First-principles data

Task: estimate the HSEsol result for a sheet of SiS.
Answer: calculated largest eigenvalue gap in the neighborhood of the Fermi level 0.922 eV and calculated gap between the highest occupied and lowest unoccupied levels 0.922 eV

Task: estimate the r²SCAN result for Mo-site Ta in tetragonal Nb2MoSi2 (P4/mbm) (1 out of 6).
Answer: average DOS within approximately ±0.4 eV of the Fermi level 0.569 states/eV per atom

Task: estimate the r2SCAN+SOC result for trigonal CaAu2AgAl2 (P-3m1) (remark: doubtful: it includes the strain energy of another functional's geometry).
Answer: ΔEf -0.56 eV atom⁻¹

Q: What does r²SCAN give for MnFe3Ni (I4mm)?
A: The calculated bandgap is 0.00 eV.

Task: estimate the r2SCAN+rVV10 result for Ni-site Co in rhombohedral IrNi3Si4 (R3) (1 out of 12).
Answer: average DOS within approximately ±0.4 eV of the Fermi level 0.266 states/eV per atom

Task: estimate the r²SCAN result for a neutral O vacancy defect (next to 2 Pd) in orthorhombic Ra2PdO3 (Immm) (30-atom supercell).
Answer: calculated largest eigenvalue gap in the neighborhood of the Fermi level 0.664 eV and calculated gap between the highest occupied and lowest unoccupied levels 0.034 eV

Task: estimate the SevenNet-l3i5 (machine-learned potential) result for Ti-site Hf in tetragonal TiMnGa4 (P4/mmm) (1 out of 4).
Answer: substitutional energy 0.44 eV

Q: What does LDA give for the (11-20) surface of CuSnSb (P3m1) (10.1 Å film) (remark: doubtful: it includes the strain energy of another functional's geometry)?
A: The surface energy σ is 0.84 J/m².

Q: What does TM give for a neutral O vacancy defect (site 2 of 2) in monoclinic Mg5NiO6 (C2/m) (36-site supercell, all Δμ = 0 relative to the elemental phases) (remark: doubtful: it includes the strain energy of another functional's geometry)?
A: The formation energy E_f is 6.08 eV.

Q: What does EV93 give for CaFe3O4 (Pm-3m)?
A: The net magnetization is 1.50 μB/atom.

Q: What does GGA-PBEsol give for tetragonal PdFeOTe (100) (P4/nmm) (film 7.7 angstroms in thickness)?
A: The net magnetization is 0.78 μB/atom.

Q: What does AM05 give for cubic Np4As3P (Im-3m)?
A: The net magnetization is 1.92 μB/atom.

Task: estimate the HSEsol result for a two-dimensional (2D) nanosheet of rhombohedral MgSnSi2O6 (R3) (3-layer) (remark: doubtful).
Answer: conduction band minimum below the vacuum level 0.61 eV

Task: estimate the GGA-PBEsol result for the (110) surface of CrMn2C (Cmcm) (12.6 Å film) (remark: doubtful).
Answer: net magnetization 0.31 μB/atom

Q: What does r²SCAN give for Mo substituting for Mg in MgCN2 (R-3m) (1 in 13)?
A: The lattice parameter a is 3.258 Å, the unit-cell parameter c is 14.20 Å, the ⟨d⟩ from the doped site to its 6 NNs is 2.215 Å and the relative change in volume per atom is 0.133 %.

Q: What does r²SCAN give for tetragonal V2CoGa (P4/mmm)?
A: The lattice parameter a is 3.560 Å and the unit-cell parameter c is 3.922 Å.